N2 Pt1 Zr4 (Cmcm)
functional: r2SCAN
(ρλ)_max (worst transport axis): 29.1 ×10⁻¹⁶ Ω m²

Se5 Y6 Zn1 (C2/m)
functional: r2SCAN
(ρλ)_max (worst transport axis): 30.3 ×10⁻¹⁶ Ω m²

Al1 Ca2 Pt1 (R3m)
functional: r²SCAN+rVV10
(ρλ)_max (worst transport axis): 18.3 ×10⁻¹⁶ Ω m²

Fe3 Ge1 Mo2 (R-3m)
functional: r2SCAN
(ρλ)_max (worst transport axis): 16.6 ×10⁻¹⁶ Ω m²
degree of transport spin polarisation: 17 %

Sc1 Zn4 (I4/mmm)
functional: r2SCAN
(ρλ)_max (worst transport axis): 11.6 ×10⁻¹⁶ Ω m²

In1 Mn1 Pt2 (I4/mmm)
functional: r2SCAN
(ρλ)_max (worst transport axis): 22.1 ×10⁻¹⁶ Ω m²
degree of transport spin polarisation: 41 %

CrPd14Sn (P4/mmm)
functional: r2SCAN
(ρλ)_max (worst transport axis): 11.2 ×10⁻¹⁶ Ω m²
degree of transport spin polarisation: -1 %

Au4 La1 Pt2 (I4/mmm)
functional: r2SCAN
(ρλ)_max (worst transport axis): 35.4 ×10⁻¹⁶ Ω m²

Ca4 In3 (R-3m)
functional: r2SCAN
(ρλ)_max (worst transport axis): 45.3 ×10⁻¹⁶ Ω m²

Au3 Ba1 Zn2 (Cmcm)
functional: r2SCAN
(ρλ)_max (worst transport axis): 32.2 ×10⁻¹⁶ Ω m²

Ag1 Au1 Cu1 (C2/m)
functional: r2SCAN
(ρλ)_max (worst transport axis): 11.9 ×10⁻¹⁶ Ω m²

Cu1 Pt4 Sc5 (P4/mmm)
functional: r2SCAN
(ρλ)_max (worst transport axis): 23.5 ×10⁻¹⁶ Ω m²

Ag2 Au9 Ca1 (R-3m)
functional: r2SCAN
(ρλ)_max (worst transport axis): 17.5 ×10⁻¹⁶ Ω m²

Cr2 Fe1 Mn1 (Pmmm)
functional: r2SCAN
(ρλ)_max (worst transport axis): 37.4 ×10⁻¹⁶ Ω m²
degree of transport spin polarisation: 74 %

Mn2IrO6 (Pnnm)
functional: r²SCAN+U
(ρλ)_max (worst transport axis): 743 ×10⁻¹⁶ Ω m²
degree of transport spin polarisation: 99 %

Al3 C3 Nb2 Ti4 (C2/c)
functional: r2SCAN
(ρλ)_max (worst transport axis): 23.6 ×10⁻¹⁶ Ω m²